Simulation summary

## Ca3Cr2O8 (calcium chromate(V)) (C2/c)
HSE06 results
remark: the magnetic order is undecided
total magnetic moment per atom: 0.00 μB per atom

## (110)-oriented MoReSi2 surface (P21)
r²SCAN results
specific surface energy: 2.40 J m-2